According to PET-OMat-S (machine-learned potential), the (11-20) surface of PdNiGe (P3m1) (6.1 Å film) has a specific surface energy of 1.1 J/m².

According to non-SCC DFTB+LJ (tight binding), a (10-10)-oriented w-boron nitride surface (slab thickness = 15.5 Å) has a specific surface energy of 1.2 J/m².

According to EAM (force field), the (0001) surface of TiTa2 (P-3m1) (5.7 Å film) has a specific surface energy of 2.3 J/m².

At the PET-OMAD-S (machine-learned potential) level, a (001)-oriented tetragonal tungsten disilicide surface (slab thickness = 15.6 Å) shows a specific surface energy of 2.5 J/m².

At the LDA level, the (110) surface of Sc2ZnPb (P4/mmm) (7.4 Å film) (remark: doubtful: it includes the strain energy of another functional's geometry) shows a specific surface energy of 1.2 J/m².

According to r2SCAN, a (100)-oriented Ge2LaNi2 surface (I4/mmm, tetragonal) (slab thickness = 8.3 Å) has a specific surface energy of 1.3 J/m².

According to PBEsol, a (11-20)-oriented wurtzite cadmium(II) oxide surface (slab thickness = 3.6 Å) has a specific surface energy of 0.6 J/m². Experimentally, CdO (Fm-3m) has a mean surface energy of 0.5 J/m² (rough surface enthalpy from heat of dissolution of powder, heat of solution calorimetry).

According to PBE, the (111) facet of Fe (iron) (Fm-3m, cubic) (slab thickness = 3.9 Å) (remark: doubtful) has a specific surface energy of 2.5 J/m². As measured, Fe (bcc, Im-3m) has a mean surface energy of 2.1 J/m².

At the rigid-ion Morse (force field) level, the (010) facet of TiSiO4 (titanium orthosilicate) (Pmn2_1, orthorhombic) (slab thickness = 9.0 Å) shows a specific surface energy of 1.9 J/m².

At the PET-MAD-S 1.6 (machine-learned potential) level, a (010)-oriented marcasite-type osmium diphosphide surface (slab thickness = 14.7 Å) shows a specific surface energy of 2.2 J/m².

According to PBEsol, a (11-20)-oriented Pb3S2Se surface (P-3m1, trigonal) (slab thickness = 8.4 Å) has a specific surface energy of 0.4 J/m².

At the PET-OMat-S (machine-learned potential) level, a (100)-oriented rutile chromium dioxide surface (slab thickness = 4.4 Å) shows a specific surface energy of 1.2 J/m².

At the PBE level, a (100)-oriented CaO6SrTi2 surface (I-42m, tetragonal) (slab thickness = 10.8 Å) (remark: doubtful: it includes the strain energy of another functional's geometry) shows a specific surface energy of 0.8 J/m².

According to PBE, the (11-20) surface of SbAs (R3m) (6.1 Å film) (remark: doubtful: it includes the strain energy of another functional's geometry) has a specific surface energy of 0.4 J/m².

At the revPBE+D3(BJ) level, a (11-20)-oriented AsGa2Sb surface (P3m1, trigonal) (slab thickness = 4.2 Å) (remark: doubtful: it includes the strain energy of another functional's geometry) shows a specific surface energy of 0.6 J/m².

According to PW91, the (001) surface of VF2 (P42/mnm) (8.1 Å film) (remark: doubtful: it includes the strain energy of another functional's geometry) has a specific surface energy of 1.0 J/m².

According to PW91, a (111)-oriented Cu3Au-type Cu3Pd surface (slab thickness = 6.4 Å) (remark: doubtful: it includes the strain energy of another functional's geometry) has a specific surface energy of 1.3 J/m².

According to PBEsol, the (0001) facet of Lu (lutetium) (P6_3/mmc, hexagonal) (slab thickness = 10.7 Å) has a specific surface energy of 1.3 J/m².

At the PET-OMAD-S (machine-learned potential) level, the (001) surface of Au (Fm-3m) (10.2 Å film) shows a specific surface energy of 1.2 J/m². As measured, Au (Fm-3m) has a mean surface energy of 1.4 J/m² (solid-vapor).

At the PBEsol+U level, the (100) surface of TiIrO4 (Cmmm) (12.8 Å film) (remark: doubtful: it includes the strain energy of another functional's geometry) shows a specific surface energy of 1.6 J/m².

At the revTPSS level, a (11-20)-oriented BeSiZr surface (P6_3/mmc, hexagonal) (slab thickness = 7.4 Å) (remark: doubtful: it includes the strain energy of another functional's geometry) shows a specific surface energy of 2.5 J/m².

According to PBE, a (111)-oriented NaTl-type CdLi surface (Fd-3m, cubic) (slab thickness = 15.5 Å) has a specific surface energy of 0.6 J/m².

At the PET-OMat-S (machine-learned potential) level, a (10-10)-oriented hexagonal diplatinum silicide surface (slab thickness = 22.5 Å) (remark: doubtful: the cells may differ in a second way, such as a distortion that only some of them made, so their differences needn't come from the stated change) shows a specific surface energy of 1.4 J/m².

At the PBEsol level, the (100) surface of Al2Cd (I4/mmm) (6.1 Å film) (remark: doubtful: it includes the strain energy of another functional's geometry) shows a specific surface energy of 0.9 J/m².

At the MACE-MPA-0 (machine-learned potential) level, the (001) surface of SrCuO2 (Cmcm) (6.0 Å film) shows a specific surface energy of 0.8 J/m².

According to PBEsol, the (100) facet of InCl (indium(I) chloride) (Cmcm, orthorhombic) (slab thickness = 8.6 Å) has a specific surface energy of 0.2 J/m².

At the PBE level, the (100) surface of LaMnAs (P4/nmm) (8.0 Å film) (remark: doubtful: it includes the strain energy of another functional's geometry) shows a specific surface energy of 0.8 J/m².

At the AM05 level, the (10-11) facet of Ba2N (dibarium nitride) (R-3m, rhombohedral) (slab thickness = 16.8 Å) shows a specific surface energy of 0.5 J/m².

According to PBEsol, a (110)-oriented L10 CoNi surface (P4/mmm, tetragonal) (slab thickness = 10.3 Å) has a specific surface energy of 2.8 J/m².

At the PBEsol level, the (001) facet of InI (indium(I) iodide) (Cmcm, orthorhombic) (slab thickness = 9.3 Å) shows a specific surface energy of 0.2 J/m².

At the PBE level, the (11-20) surface of PtCu (P-6m2) (6.8 Å film) shows a specific surface energy of 1.8 J/m².

According to MACE-MPA-0 (machine-learned potential), a (11-20)-oriented CuOTeY surface (P3m1, trigonal) (slab thickness = 8.0 Å) has a specific surface energy of 0.0 J/m².